Calculated properties

Formula	Symmetry	Case	Method	Remark	Result
tetragonal TiAlN2	I41/amd	vacancy-mediated migration of manganese, ordered compound, not a random alloy, X_N–V_N pair (X = migrating atom)	optB86b-vdW on r²SCAN geometries	the same calculation in r2SCAN missed its lab check; a lower path may be missing; diffusion in real samples may be far faster	Ea for diffusion, equilibrium cv, vs. N2 6.25 eV
clean Cu(111)	-	reaction MoO2Cl2 → MoO2Cl* + Cl* at a full inhibitor layer of acetylacetone (enol) (bound by Hacac → C5H7O2* + ½ H2; 2.7 per nm²), less one molecule per cell,, supercell area of 1.48 nm²	optB88-vdW//r²SCAN+rVV10	not checked against measurements; from a constrained structure, not a true saddle; the inhibitors move aside, over an unknown barrier	energy of the transition state with respect to the separated reactants -1.54 eV; change in transition-state energy on inhibition, inhibited minus uninhibited, most favourable site on each surface -0.75 eV